Al2GaPO7 (Cm); BLYP (remark: doubtful: it includes the strain energy of another functional's geometry); excess enthalpy over a mechanical mixture of R3m Al3PO7 and R3m Ga3PO7: 2.907 meV per atom